BaCu2Al (space group R-3m), (10-10) face, 6.2 Å thick layer; LDA; density of states within about 0.2 eV of the Fermi level 0.521 states/eV per atom
Y4Ag2ZnAl (space group R-3m); r²SCAN; density of states within about 0.2 eV of the Fermi level 0.686 states/eV per atom
TaRh2Zn (space group I4/mmm), (100) face, 8.1 Å thick layer; HISS+SOC; density of states within about 0.2 eV of the Fermi level 0.498 states/eV per atom
Fe5Ir4 (space group I4/mmm), (110) face, 11.0 Å thick layer; PBEsol; density of states within about 0.2 eV of the Fermi level 1.419 states/eV per atom; spin polarisation near the Fermi level -5.98 %; largest spin moment on one atom 2.651 μB
Hf4VC5, (001)-cut slab, film thickness ~11 Å, {100}-oriented with respect to the parent cubic axes; HSE06 (remark: doubtful); density of states within about 0.2 eV of the Fermi level 0.179 states/eV per atom
Ta4MoC4 (space group I4/m), (100) face, 13.8 Å thick layer; HSE06; density of states within about 0.2 eV of the Fermi level 0.295 states/eV per atom
Ru2Ir3Zn (space group P4/mmm), (101) surface, 13.1 Å film; HSE06; density of states within about 0.2 eV of the Fermi level 0.603 states/eV per atom
BaIr4In6, (001)-cut slab, with a thickness of about 10 Å, orientation given in the ordered crystal's own axes; r²SCAN; density of states within about 0.2 eV of the Fermi level 0.662 states/eV per atom
Ni2AgIn2 (space group P-3m1), (0001) face, 10.4 Å thick layer; HSE06; density of states within about 0.2 eV of the Fermi level 0.415 states/eV per atom
Ti3TaSn2 (space group P-3m1), (10-10) face, 4.0 Å thick layer; EV93; density of states within about 0.2 eV of the Fermi level 1.682 states/eV per atom
Ti4TaRu3Al2 (space group P4mm), (110) face, 6.4 Å thick layer; BEEF-vdW; density of states within about 0.2 eV of the Fermi level 0.716 states/eV per atom
NbNiSi (space group P4/nmm), (100) face, 8.8 Å thick layer; LDA; density of states within about 0.2 eV of the Fermi level 0.949 states/eV per atom
TaPt (space group Cmcm); TASK; density of states within about 0.2 eV of the Fermi level 0.689 states/eV per atom; mean Fermi velocity 3.638 10⁵ m/s
orthorhombic tungsten monoboride, (100) face, 4.7 Å thick layer; HSE06; density of states within about 0.2 eV of the Fermi level 0.461 states/eV per atom
Hf4VN4 (space group I4/m), (110) face, 4.9 Å thick layer; PBEsol; density of states within about 0.2 eV of the Fermi level 0.808 states/eV per atom
YAuCuIn, (110)-cut slab, ≈10-Å-thick layer; r²SCAN (remark: doubtful); density of states within about 0.2 eV of the Fermi level 0.533 states/eV per atom
YTi2Co2 (space group I4/mmm), (100) face, 8.2 Å thick layer; HSE06; density of states within about 0.2 eV of the Fermi level 0.727 states/eV per atom
CoPt2Pd (space group P4/mmm); PBEsol; density of states within about 0.2 eV of the Fermi level 1.008 states/eV per atom; mean Fermi velocity 4.047 10⁵ m/s; spin polarisation near the Fermi level -26.24 %; shear modulus (Hill average) 105.5 GPa; Young's modulus (Hill average) 277.4 GPa; elastic constant C11 456.8 GPa
Ta3Ag2 (space group I4/mmm), (110) face, 4.7 Å thick layer; r²SCAN+SOC (remark: doubtful); density of states within about 0.2 eV of the Fermi level 0.693 states/eV per atom
Ta3VW2 (space group P4/mmm), (110) face, 4.5 Å thick layer; PBEsol; density of states within about 0.2 eV of the Fermi level 1.309 states/eV per atom
Hf3S2SeTe3 (space group R3); rVV10; density of states within about 0.2 eV of the Fermi level 0.183 states/eV per atom; shear modulus (Hill average) 20.07 GPa; Young's modulus (Hill average) 49.85 GPa; elastic constant C11 93.07 GPa; elastic constant C12 19.46 GPa; elastic constant C13 12.20 GPa
Ag2AsSe3 (space group Imm2), (010) face, 6.0 Å thick layer; PBEsol (remark: doubtful); density of states within about 0.2 eV of the Fermi level 0.472 states/eV per atom
TiPd2In (space group P6_3/mmc); HSE06; density of states within about 0.2 eV of the Fermi level 0.294 states/eV per atom
Nb2S (space group P4/nmm), (100) face, 8.3 Å thick layer; PBEsol; density of states within about 0.2 eV of the Fermi level 0.744 states/eV per atom